DFT-r2SCAN gives Mg2Pd2CuZn5 in P4/mbm an imaginary dielectric function ε2 (interband only) at 3 eV of 6.9 and an imaginary dielectric function ε2 (interband only) at 5 eV of 4.6.